First-principles data

RPBE//rev-vdW-DF2 gives the reaction NiO(Cp)* → Ni(Cp)* + O* on Ni(111) (remark: this method puts whole depositions too far uphill) a Δ_rE for separately adsorbed species of -0.73 eV. r2SCAN+rVV10 predicts that a free-standing (011) film of 8 cation layers cut from polar orthorhombic (Pca21) Hf0.5Zr0.5O2 (polar axis c, Hf and Zr in alternate planes, with 3 × (O replaced by NH) on each face per 37 Å² cell) (remark: not checked against measurements; it may have no barrier to the lower form; only metastable) has an interlayer spacing between cation layers 1 and 2 (numbered from the positively polarized surface) of 1.503 angstrom, an interlayer spacing between cation layers 2 and 3 (numbered from the positively polarized surface) of 1.881 angstrom, an interlayer spacing between cation layers 3 and 4 (numbered from the positively polarized surface) of 1.866 angstrom, an interlayer spacing between cation layers 4 and 5 (numbered from the positively polarized surface) of 1.773 angstrom, an interlayer spacing between cation layers 5 and 6 (numbered from the positively polarized surface) of 1.739 angstrom and an interlayer spacing between cation layers 6 and 7 (numbered from the positively polarized surface) of 1.894 angstrom. r2SCAN ΔSCF gives an O atom (neighbours Ga at 1.84 Å (which has 3 O), Ga at 1.87 Å (4 O), In at 2.34 Å (5 O); 2.59 Å from the defect) at an O vacancy holding two H (charge 0; as two H on metals; the missing O was bonded to 2 In, 1 Ga and 1 Zn; nearest metals In at 2.0 Å, Ga at 2.3 Å, In at 2.5 Å, Zn at 2.5 Å and Zn at 3.4 Å) in low-density a-InGaZnO4 model with ρ = 4.75 g·cm⁻³ (remark: not checked against measurements; a learned potential made the glass) a ΔE_B(O 1s) with respect to the pristine-film O average of 0.08 eV. scalar-relativistic r2SCAN gives an isolated pair of neutral As and Sn atoms (lowest electronic state found, classical scattering by the repulsive part of the potential, As striking Sn at rest, by laboratory energy) (remark: not checked against measurements) a cross-section for nuclear stopping at an energy of 163 eV of 359 eV Å², a cross-section for nuclear stopping at an energy of 489 eV of 691 eV Å², a cross-section for nuclear stopping at an energy of 1631 eV of 1300 eV Å² and a cross-section for nuclear stopping at an energy of 4893 eV of 2030 eV Å². HISS + transition-state theory with r2SCAN prefactors gives O-site vacancy in amorphous quaternary In–Ga–Zn–O, In:Ga:Zn = 1:3:2 (number of atoms: 168, sample index: 7) (remark: a learned potential made the glass; not checked against measurements) a trap-limited defect diffusivity at 100 °C as log10(D in cm²/s), E_F at the CBM, trapping in charge state 0 of -41.1, a trap-limited defect diffusivity at 200 °C as log10(D in cm²/s), E_F at the CBM, trapping in charge state 0 of -32.5, a trap-limited defect diffusivity at 300 °C as log10(D in cm²/s), E_F at the CBM, trapping in charge state 0 of -26.9 and a trap-limited defect diffusivity at 400 °C as log10(D in cm²/s), E_F at the CBM, trapping in charge state 0 of -23.0. HSE06 (relaxed in HSE06) predicts that O-site vacancy in amorphous quaternary In–Ga–Zn–O, In:Ga:Zn = 1:2:1 (mean of the samples) (remark: a learned potential made the glass; not checked against measurements) has a long-range diffusion barrier relative to the most stable site, q = +2 of 1.57 eV. r2SCAN+rVV10 predicts that the reaction Al-N + NH3 → Al-NH2 + H-N of one molecule with one Al-N bond in AlN glass (one Al–N bond (1.86 Å, chosen for a low saddle-point energy), Al under attack 4-fold coordinated by N, leaving N 4-fold by Al at 86°, 107° and 162° to the bond) (remark: a learned potential made the glass; other bonds change too) has a ΔE_ZPE (free gas + empty glass → pre-reactive complex) of 0.12 eV. HSE06 hybrid DFT gives beryllium- and germanium-codoped wurtzite GaN, with 8.33% and 8.33% of cation sites occupied, respectively (zero external stress, random alloy modelled by one Ga40Be4Ge4N48 SQS) (remark: the same calculation in r2SCAN+rVV10 missed its lab check) an ε_∞ perpendicular to c of 5.07 and an ε_∞ parallel to c of 5.23. rev-vdW-DF2 gives *CHC → *C2 + *H on the Hf/N-terminated HfN(100) facet (remark: not checked against measurements; the program warned about an electronic state) a Δ_rE for separately adsorbed species of 0.43 eV. r2SCAN meta-GGA gives the Zn_Si-B_Si associate in diamond cubic silicon (ground-state configuration in each charge state) (remark: the pair may not be bound) a (2-/-) defect level above the top of the valence band of 0.58 eV, a pressure derivative of the (-1/-2) level position above the valence-band maximum of -30 meV/GPa and a rate of change with pressure of E_C − E_T for the (-1/-2) level of 13 meV/GPa. DFT (PBEsol) gives O vacancy in amorphous HfO2 stack with TiN(001) electrodes and 5.2 extra O per nm² (2.1 Å from the outermost electrode layer at interface 2, site with 2 Hf + 1 Ti nearest neighbours, areal density 8.6×10¹³ cm⁻²) (remark: one site in one model; includes another atom's leaving its site; includes a wider rearrangement of the stack; not checked against measurements) a defect formation energy for electrons exchanged with the electrode Fermi level, with respect to O2 molecules of 4.22 eV, a ΔE for O scavenging from this site into an inner N site of the electrode, displaced N towards or into the interface (negative if favourable) of 4.53 eV and an O transfer energy from this site to the nearer interface (negative = favourable) of 2.78 eV. unimolecular rate theory on ωB97M-V//PBE0-D3(BJ) predicts that gaseous SiBr2Cl2 (10 Pa in 100 Pa of N2) (remark: this method missed its lab check on main-group rates) has a log10 of an upper bound on the summed rates of all one-step unimolecular decomposition channels in s⁻¹ at 100 °C of -35.1, a log10 of an upper bound on the summed rates of all one-step unimolecular decomposition channels in s⁻¹ at 200 °C of -24.4, a log10 of an upper bound on the summed rates of all one-step unimolecular decomposition channels in s⁻¹ at 300 °C of -17.7 and a log10 of an upper bound on the summed rates of all one-step unimolecular decomposition channels in s⁻¹ at 400 °C of -13.0. r2SCAN meta-GGA predicts that an O atom (bonded to 4 In; 2.68 Å from the defect) at interstitial H (charge -1; as H on metal; nearest metals In at 1.8 Å, In at 1.9 Å, In at 3.2 Å, In at 3.3 Å and In at 3.4 Å) in In2O3 in the amorphous phase (remark: not checked against measurements; a learned potential made the glass; usually not the lowest form at this charge; includes a lasting rearrangement of the glass; without the cell's charged background, about 0.2 eV higher per unit of positive charge; with the core hole its sign may differ) has an initial-state O 1s core-level binding energy shift relative to the O average in the defect-free film of 0.05 eV and an initial-state contribution to the O 1s binding energy shift, referenced to the same atom with no defect present of 0.04 eV. DFT (PBEsol) predicts that the Sn_In defect in ZB indium(III) arsenide (q = +1) (remark: the host's gap nearly or wholly closes in this functional) has a stretching force constant between tin and each of its 4 nearest arsenic atoms of 5.3 eV/Å². r2SCAN on r2SCAN+rVV10 geometries gives a surface Si atom (bonded to 4 Ni and Si, and to Cl and Mo of the adsorbate; 0.1 Å above the adsorbate-free surface's top heavy atom) beside intact adsorbed MoO2Cl2 on bare NiSi(010), in the setting Pnma, whose b is the shortest axis (coverage 0.89 per nm²) (remark: the thin slab distorts; the surface is metastable, as it has a lower form) a Bader effective charge of silicon in the ground state of 0.69 e and a Bader atomic charge q(Si) in the core-hole final state, hole charge counted of -0.02 e. ωB97M-V//ωB97X-D3(BJ) gives gaseous tBuSH (name: tert-butanethiol) (remark: the ion is at best metastable) a S 3p contribution to the orbital occupied by the extra electron in the fragmented anion of 98 % and a root-mean-square radius of the orbital occupied by the excess electron in the dissociated anion of 1.4 angstrom. rev-vdW-DF2 predicts that AlH3Cl* dissociation to AlH2Cl* + H* at the (111) surface of copper (remark: this method missed its lab check) has an activation energy (E_a) relative to the adsorbed reactant state of 0.09 eV. r2SCAN+rVV10 gives acetone adsorbed on TiN(111), with a full layer of O in the places of the next N (1.08 intact molecules per nm²) (remark: an idealized termination; a bond of the surface opens) a closest bonding distance of adsorbate O to surface Ti of 1.96 angstrom, a maximum change in C–O bond length upon adsorption of 0.048 angstrom and a largest change in d(C–C) from the free to the adsorbed molecule of -0.032 angstrom. DFT (PBEsol) gives cluster of 5 Cu atoms on Ru(0001) (prior to any reaction with the substrate) (remark: the same calculation in r2SCAN+rVV10 missed its lab check) an energy of the heaped or upright form less the flat-lying form of 1.03 eV. LAK on r2SCAN geometries predicts that a Zn atom (bonded to 4 O; 2.66 Å from the defect) at interstitial H (charge +1; as a hydroxyl; nearest metals Zn at 2.3 Å, Zn at 2.3 Å, Zn at 2.5 Å, Zn at 2.5 Å and In at 2.6 Å) in amorphous indium zinc oxide with an atomic In:Zn ratio of 1:3 (remark: such values missed their lab check; a learned potential made the glass) has a C_Q (e²qQ/h) of ⁶⁷Zn of -5.9 MHz. TASK gives an oxygen vacancy (V_O) in the vicinity of the β-Ga2O3(-201)/amorphous Al2O3 interface (z = 1.1 Å into amorphous Al2O3, with z = 0 at interface 1) (remark: one site in one model; a lower structure may be missing; the same calculation in HSE06 missed its lab check) an ε(+2/0) − E_VBM(β-Ga2O3) of 3.05 eV. RPBE//rev-vdW-DF2 predicts that atomic I adsorbate on the CoSi2(111) surface with Si termination (remark: the same calculation in rev-vdW-DF2 missed its lab check on binding energies) has a harmonic ΔG_ads at 200 °C, 10 Pa of -0.99 eV, a harmonic ΔG_ads at 300 °C, 10 Pa of -0.78 eV and a harmonic ΔG_ads at 400 °C, 10 Pa of -0.58 eV. r2SCAN+rVV10 gives Ge-doped layered hexagonal AlN with charge-compensating cation vacancies (Ge on 6.25%, vacancies on 2.08% of cation sites), layers held flat (zero external stress, random alloy modelled by one Al44Ge3N48 SQS) (remark: not checked against measurements) a lattice constant a of 3.289 angstrom and a unit-cell dimension along the c axis of 4.161 angstrom. PBE0-D3(BJ) gives the gas-phase reaction SbH2(NEt2) → SbH + HNEt2 a transition-state imaginary wavenumber (magnitude) of 1441 1/cm, a breaking Sb-H bond length in the transition state of 1.800 angstrom, a breaking Sb-N bond length in the transition state of 2.199 angstrom and a d_TS(N-H), forming bond of 1.507 angstrom. rev-vdW-DF2 gives the reaction AlH2(Cp)* → AlH2* + (Cp)* on Al/Ir-terminated IrAl(110) (remark: this method puts whole depositions too far uphill; a bond is so stretched that an adsorbate may be little more than its pieces) a Δ_rE for separately adsorbed species of 0.25 eV. r2SCAN+rVV10 gives the reaction La(OCH3)2* + F* + CH3OH(g) → La(OCH3)3* + HF(g) at a top La atom (originally bonded to 9 F) on LaF3(0001) (1.33 nm² cell) (remark: not checked against measurements) a reaction energy for uptake of the ligand of 0.61 eV. r2SCAN+rVV10//rev-vdW-DF2 gives the reaction Mo((CH3)3CN)(N(CH3)2)2* → Mo(N(CH3)2)2* + (CH3)3CN* on Mo/N-terminated β-Mo2N(001) (remark: this method puts whole depositions too far uphill) a Δ_rE for separately adsorbed species of 0.20 eV. transition-state theory on r2SCAN+rVV10 predicts that MoO2Cl2 adsorbed on a full inhibitor layer of trimethoxy(propyl)silane (bound by Si(nPr)(OMe)3 + H* → SiC5H13O2* + CH4O; 2.5 per nm²), less one molecule per cell, on amorphous HfO2 with 6.7 OH per nm² (1.19 nm² cell) (remark: not checked against measurements; one patch of a glass that a learned potential made; with estimated vibrations) has an Arrhenius activation energy for molecular desorption (400 °C) of 1.52 eV, a log₁₀ of the Arrhenius prefactor for desorption of the intact molecule, in s⁻¹, at 400 °C of 17.2, a lg(k_des/s⁻¹), molecular desorption, T = 250 °C of 2.5, a lg(k_des/s⁻¹), molecular desorption, T = 400 °C of 5.8 and a lg(k_des/s⁻¹), molecular desorption, T = 550 °C of 7.9. r2SCAN meta-GGA gives a Ga atom (bonded to 5 O; 3.75 Å from the defect) at an O vacancy (charge +2; the missing O was bonded to 3 In and 1 Zn; nearest metals In at 2.4 Å, In at 2.5 Å, Zn at 2.7 Å, In at 2.9 Å and Zn at 3.1 Å) in amorphous indium gallium zinc oxide with an atomic ratio of In:Ga:Zn = 5:1:6 (remark: not checked against measurements; a learned potential made the glass; without the cell's charged background, about 0.2 eV higher per unit of positive charge; with the core hole its sign may differ) an initial-state Ga 1s core-level binding energy shift relative to the Ga average in the defect-free film of 0.18 eV and an initial-state contribution to the Ga 1s binding energy shift, referenced to the same atom with no defect present of 0.13 eV. optB88-vdW//rev-vdW-DF2 predicts that CH3CCHC(CH2)O adsorbed on Mo(321) (remark: the same calculation in rev-vdW-DF2 missed its lab check) has a formation energy taking CH4(g), H2O(g) and H2(g) as reference states of 2.68 eV. LAK on r2SCAN geometries gives an In atom (neighbours O at 2.09, 2.10, 2.11, 2.18 and 2.24 Å; nearest metal Ga at 3.19 Å; 4.28 Å from the defect) at an O vacancy (charge +1; the missing O was bonded to 1 In and 3 Ga; nearest metals Ga at 1.9 Å, Ga at 2.2 Å, Ga at 2.3 Å, In at 2.5 Å and Ga at 3.4 Å) in amorphous indium gallium oxide with an atomic In:Ga ratio of 1:5 (remark: a learned potential made the glass; this form is never the stable one in HSE06) a local s spin magnetization inside the PAW sphere of 0.003 electrons, a p-electron spin moment of the atom within its PAW sphere of 0.002 electrons and a d-orbital spin population in the atom's PAW sphere of 0.000 electrons. scalar-relativistic r2SCAN gives the Ne–Bi pair (neutral atoms, isolated) (lowest electronic state found, unrestricted calculation) a total spin squared ⟨S²⟩ at an interatomic distance of 2 Å of 3.75, a total spin squared ⟨S²⟩ at an interatomic distance of 2.2 Å of 3.75, a total spin squared ⟨S²⟩ at an interatomic distance of 2.4 Å of 3.75, a total spin squared ⟨S²⟩ at an interatomic distance of 2.6 Å of 3.75, a total spin squared ⟨S²⟩ at an interatomic distance of 2.8 Å of 3.75 and a total spin squared ⟨S²⟩ at an interatomic distance of 3 Å of 3.75.